Calculated properties

* acetylacetone (enol) adsorbed on bare θ-TaN(0001), ending in Ta, molecular adsorption, coverage 1.12 nm⁻²: vdW-DF2 (remark: the surface is metastable, as it has a lower form) d_min(O_ads-Ta_surf) 2.14 angstrom
* O2(ads) on clean Ta(110), coverage 0.81 per nm², reacted: split into 2 × O (on Ta), 1 O-O bond opened: rev-vdW-DF2 d_min(O_ads-Ta_surf) 2.03 angstrom
* H2O on an initially clean (100) surface of TaC, molecular adsorption, coverage 0.78 nm⁻²: r2SCAN+rVV10 d_min(O_ads-Ta_surf) 2.34 angstrom, largest change in O-H bond length on adsorption 0.008 angstrom